Computed values

one-shot HSE06 on r2SCAN+rVV10 orbitals and geometries gives a (111)-cut slab of cubic ZrO₂ (P4̄3m) with 5 cationic layers and vacuum on both sides (at -6% biaxial strain, bare, held to its symmetry) (remark: not checked against measurements; keeps its phase only while its symmetry is held; the k-mesh can miss a band edge) an electron affinity E_vac − E_C (bulk E_C, surface with positive bound polarization charge) of 2.62 eV and an E_vac − E_CBM(bulk) at the negative polar face of 2.80 eV. transition-state theory on rev-vdW-DF2//r2SCAN+rVV10 gives the reaction Hf(MeCp)2Me(OMe) → C14H19HfO* + H* (by C-H scission; Hf(MeCp)2Me(OMe) = methoxo(methyl)bis(methylcyclopentadienyl)hafnium) at a full inhibitor layer of butanethiol (bound by BuSH → C4H9* + S* + ½ H2; 2.7 per nm²) on W(110) (clean surface) (at a gas pressure of 10 Pa, in a 1.48 nm² simulation cell) (remark: not checked against measurements; with estimated vibrations) an activation energy of the reaction from the adsorbed state, from the local Arrhenius slope at 250 °C of 1.09 eV, a log10 of the first-order rate constant for reaction of the adsorbed species, in s⁻¹, at 250 °C of 0.2, a base-10 logarithm of the reverse rate coefficient in s⁻¹ at 250 °C of 6.2 and a log10 of the probability of reaction per gas-surface collision at 250 °C of -11.8.